[HSE06 ΔSCF on r²SCAN+rVV10 geometries] clean a-Al₂O₃ slab, Al atom (in C2H6Al; bonded to 2 C, and to 2 O of the surface) of reacted AlMe3 (split into C2H6Al (on Al and O) and CH3 (on Al)), surface coverage 0.90 nm⁻² (remark: its lab check passed, but had no case like this; one small patch, and a learned potential made the glass; other products may be lower): Al 2p3/2 binding energy shift relative to the substrate peak = 0.03 eV
[r2SCAN] Σ13 (31-40)[0001] symmetric tilt grain boundary in hcp Ti (remark: not checked against measurements; r2SCAN puts another bulk phase lower; a lower structure may exist; the work of separation may be too high; may not be converged; the boundary is a wide layer; the boundary was relaxed in a higher electronic state): separation energy = 3.64 J/m²
[r2SCAN] a-InGaZnO₄ obtained at a quenching rate of 3 K ps⁻¹, O atom (bonded to 2 In and 1 Zn; to 2 In, 1 Ga and 1 Zn without the defect; 3.93 Å from the defect) at an O vacancy (charge +2; the missing O was bonded to 1 In, 1 Ga and 2 Zn; nearest metals Zn at 1.8 Å, Zn at 1.8 Å, Ga at 2.7 Å, In at 3.0 Å and Zn at 3.0 Å) (remark: not checked against measurements; a learned potential made the glass; includes a lasting rearrangement of the glass; without the cell's charged background, about 0.2 eV higher per unit of positive charge; with the core hole its sign may differ): initial-state O 1s core-level binding energy shift relative to the O average in the defect-free film = -0.16 eV, defect-induced initial-state shift in the O 1s binding energy of the same atom = -0.52 eV
[r2SCAN] wurtzite GaN (P63mc), O on N's site next to Zn on Ga's site, charge 0 (remark: such values missed their lab check): mean initial-state N 1s binding energy shift of 3 atoms at 2.5 Å from the defect centre, relative to the pristine crystal = -0.40 eV, mean initial-state N 1s binding energy shift of 2 atoms at 3.8 Å from the defect centre, relative to the pristine crystal = 0.14 eV, mean initial-state N 1s binding energy shift of 2 atoms at 4.0 Å from the defect centre, relative to the pristine crystal = 0.12 eV
[CCSD(T)//ωB97X-D3(BJ)] the gas-phase dissociative ionization e⁻ + MoH2Cl3 → MoH2Cl2 + Cl⁺ + 2 e⁻ (remark: not checked against measurements): minimum energy thermochemically required for the reaction at 0 K = 16.20 eV
[HSE06-D3(BJ)//r²SCAN+rVV10] α-cristobalite SiO₂(101) surface with 4.9 single silanol groups/nm², reaction O-ZrCl3* + H → O-ZrCl2* + HCl (ligand's removal by a hydrogen atom; following O-H* + ZrCl4 → O-ZrCl3* + HCl; the grafted Zr is bonded to one O and one OH of the surface), cell area 1.63 nm²: energy of the slab's lowest unoccupied state relative to the vacuum level after reaction and removal of any gas-phase product = -2.42 eV
[PBEsol + transition-state theory with r²SCAN vibrations] vacant Mo site on the (111) facet of bcc Mo, unreconstructed surface (remark: the same calculation in r2SCAN missed its lab check on pure metals' adatoms; this ideal face wouldn't be stable in equilibrium): log10 of the defect diffusivity in cm²/s at 300 °C = -14.8, log10 of the surface-layer thickness times mass-transport surface diffusivity, δD_s, in cm³/s at 100 °C = -38.3, log10 of the surface-layer thickness times mass-transport surface diffusivity, δD_s, in cm³/s at 300 °C = -28.0, log10 of the surface-layer thickness times mass-transport surface diffusivity, δD_s, in cm³/s at 400 °C = -25.1
[HSE06 on r²SCAN geometries] a-InGaZnO (In:Ga:Zn = 1:3:2), Ga atom (bonded to 4 O; 3.14 Å from the defect) at interstitial H (charge -1; as a hydroxyl; nearest metals Zn at 2.6 Å, In at 2.6 Å, In at 2.7 Å, Ga at 3.0 Å and Ga at 3.1 Å) (remark: such values missed their lab check; a learned potential made the glass; metals trap two of the electrons, and in HSE06 such forms are almost never as stable as charge +1): ⁷¹Ga quadrupole coupling C_Q (eQV_zz/h) = -12.2 MHz
[HSE06] diamond-cubic germanium (Fd-3m), Ni interstitial (Niᵢ), in the lowest-energy configuration along its migration path (remark: the same calculation in r2SCAN missed its lab check): minimum principal component of the elastic dipole tensor for q = 0 (positive = expansive) = 2.3 eV, median of the three elastic dipole tensor eigenvalues for the defect with charge 0 (positive when the crystal tends to expand) = 2.3 eV, elastic dipole tensor, max. principal value (q = 0, > 0 for expansion) = 4.7 eV
[transition-state theory on r²SCAN+rVV10] amorphous SiBCN with 8 at.% H (Si₂₈B₂₄N₅₄C₈H₁₀ model), reaction B-C + H2O → B-OH + H-C of one molecule with one B-C bond, at one representative 1.61 Å B–C bond, attacked B coordinated by 2 N and 1 C, leaving C by 1 B and 3 Si at 102°, 110° and 132° to that bond (remark: not checked against measurements; the glass is a bond-switching model; other bonds change too; a higher saddle may lie on the way; no tunnelling or back reaction): log₁₀ A (pre-exponential factor A in s⁻¹, with zero-point correction, 25 °C) = 12.8, log₁₀ A (pre-exponential factor A in s⁻¹, with zero-point correction, 400 °C) = 11.9, log₁₀ A (pre-exponential factor A in s⁻¹, with zero-point correction, 900 °C) = 11.5
[r²SCAN-D4//PBE0-D3(BJ)] gaseous RhCl3, partial pressure 10 Pa in 100 Pa of N₂ (remark: not checked against measurements; a ground state's spin is unsure): log10 of the equilibrium monomer fraction at 100 °C, per formula unit = -5.6, log10 of the equilibrium monomer fraction at 200 °C, per formula unit = -3.0, log10 of the equilibrium monomer fraction at 300 °C, per formula unit = -1.3, log10 of the equilibrium monomer fraction at 400 °C, per formula unit = -0.3
[HSE06] in-layer Co interstitial defect in free-standing ML 2H-WS₂ (remark: a further charge may be stable): maximum stable defect charge q_max = 1 e, minimum stable charge state = 0.00 e
[HSE06] a-Al₂O₃ on a-In₃GaZn₂O₈, O atom (bonded to 3 Al at 1.77 to 2.09 Å; 0.4 Å into the amorphous Al2O3 from the interface) in a stack (remark: one small model of the interface): O IAO charge (ground state) = -0.89 e
[PBEsol ΔSCF on r²SCAN+rVV10 geometries] β-Si₃N₄ (0001) surface without adsorbates, surface Si atom (bonded to 3 N, and to Cl of the adsorbate; 0.3 Å below the adsorbate-free surface's top heavy atom; one of 3 alike) beside reacted AlCl3 (split into Al (on N) and 3 × Cl (on Si)), surface coverage 0.67 nm⁻² (remark: its lab check passed, but had no case like this; the surface is metastable, as it has a lower form; other products may be lower): Si 2p3/2 core-level binding energy (CLBE, from the surface's pre-adsorption vacuum level, aligned to one measured peak) = 107.61 eV, Si 2p3/2 binding energy shift relative to the substrate peak = 0.89 eV
[HSE06] molybdenum sulfide Mo₃S₄ (R-3), r2SCAN-relaxed structure: a-axis ρ₀λ figure of merit in the constant-mean-free-path approximation = 50.5 ×10⁻¹⁶ Ω m², ρ₀λ product along c (constant mean free path approximation) = 44.4 ×10⁻¹⁶ Ω m², resistivity × mean free path (constant MFP, based on direction-averaged conductivity) = 48.3 ×10⁻¹⁶ Ω m²
[rev-vdW-DF2 on r²SCAN+rVV10 geometries] hydrogenated amorphous silicon-carbon alloy (a-SiC:H) with 42 at.% H (model composition Si₄₀C₄₄H₆₀), reaction Si-H + HF → Si-F + H2 of one molecule with one Si-H bond, lowest of all such bonds tested (remark: the same calculation in r2SCAN+rVV10 missed its lab check on reaction energies; the glass is a bond-switching model): E(reacted glass) + E(gas-phase by-product) − E(pristine glass) − E(gas-phase reactant) = -1.44 eV
[r²SCAN+rVV10] Si₂₈B₆P₄O₇₅ glass (a borophosphosilicate with Si, B and P in the atomic proportions 14:3:2), one H2 molecule, transition state at the bottleneck of one simulation cell, in a ring of 5 Si, 1 B, 1 P and 7 O atoms, centered 2.27 Å from the nearest atom of the unperturbed glass, shortest contact H–O 2.39 Å (remark: the glass is a bond-switching model; one of the path's saddles is unconfirmed, so the barrier may be too low): highest harmonic frequency of the guest (host atoms fixed) = 4410 cm-1, 2nd highest harmonic vibrational wavenumber of the guest in the rigid glass = 650 cm-1, harmonic vibrational frequency of the guest's 3rd highest mode with the glass atoms frozen = 530 cm-1, ω_harm of the guest (4th highest mode, fixed host) = 390 cm-1, ω_harm of the guest (5th highest mode, fixed host) = 220 cm-1
[r²SCAN ΔSCF] amorphous In-Ga-Zn oxide (In:Ga:Zn = 2:1:2), O atom (neighbours In at 2.08 Å (which has 4 O), In at 2.10 Å (6 O), In at 2.12 Å (6 O); 3.67 Å from the defect) at interstitial H (charge -1; as H on metal; nearest metals In at 1.8 Å, Zn at 1.8 Å, In at 3.0 Å, Zn at 3.1 Å and Zn at 3.2 Å) (remark: not checked against measurements; a learned potential made the glass; usually not the lowest form at this charge; without the cell's charged background, about 0.2 eV higher per unit of positive charge): O 1s binding energy relative to the average for oxygen in the defect-free film = -0.57 eV
[transition-state theory on optB88-vdW//r²SCAN+rVV10 (no better than guessing on published processes)] bare Si(100), with buckled dimers (p(2×2)) versus amorphous Si2N2O with 1.7 NH2, 3.4 OH and 3.4 NH per nm², initial uptake of Si2H6 with no inhibitor, precursor pressure of 10 Pa (remark: r2SCAN+rVV10 missed its lab check on sticking probabilities; first steps on ideal surfaces, not a film's selectivity; one patch of a glass that a learned potential made; the slab has a lower form; this approach missed its lab check on selectivity): log10 R_uptake(bare Si) − log10 R_uptake(Si₂N₂O) at 400 °C = 8.3
[HSE06-D3//r²SCAN+rVV10] fluorinated m-HfO₂(-111) (18.3 F/nm²) with adsorbed BH₃, molecularly adsorbed at 0.76 per nm² (remark: not checked against measurements; the surface is metastable, as it has a lower form): ΔE_ads relative to ½ B₂H₆(g) = 0.27 eV
[r²SCAN+rVV10] otherwise H-covered Si(001)-2×1 with rebonded SB steps, reaction Br* + H* → HBr(g) (recombinative desorption) at the two atoms of the upper terrace's last dimer (Ge-Br and Ge-H), 4.73 nm² cell: ΔZPE of reaction (to separated products) = -0.07 eV
[rev-vdW-DF2] adatom of H on free-standing monolayer MoS2 (2H) under 4% biaxial tension (remark: a shallow level, mostly set by the cell's size; depends on the cell's size; such values missed their lab check): (+/0) level relative to the valence band maximum = 0.51 eV, (+/0) level's depth below the conduction band minimum = 0.39 eV, vacuum-referenced (+1/0) charge transition level = -5.43 eV
[r²SCAN+rVV10] one Au atom on substrate-free graphene with a V_6 hole (one C6 ring removed) and one F attached to each of its 6 rim atoms (remark: this method missed its lab check): transition-state energy relative to the isolated atom, for passage through the sheet = 1.20 eV, energy relative to bulk Au at the transition state for passing through = 5.02 eV, transition-state energy for passing through the sheet, relative to an adatom on the pristine sheet = 1.71 eV
[HSE06 (partly with r²SCAN force constants) + T-matrix and Boltzmann transport] hexagonal indium nitride, O atom occupying a N lattice site (O_N), direction-averaged, defect charge +1, carrier-phonon scattering not included (remark: the same calculation in r2SCAN missed its lab check on dopants that give free carriers; the defect's scattering is probably a little low): lattice thermal conductivity at 300 K for a defect concentration of 1 × 10¹⁷ cm⁻³ = 132 W/(m K), lattice thermal conductivity at 300 K for a defect concentration of 1 × 10¹⁸ cm⁻³ = 132 W/(m K), lattice thermal conductivity at 300 K for a defect concentration of 1 × 10¹⁹ cm⁻³ = 128 W/(m K), κ_L at 300 K with 1 × 10²⁰ defects/cm³ = 106 W/(m K), phonon thermal conductivity at 300 K and a defect density of 1 × 10²¹ cm⁻³ = 58.0 W/(m K)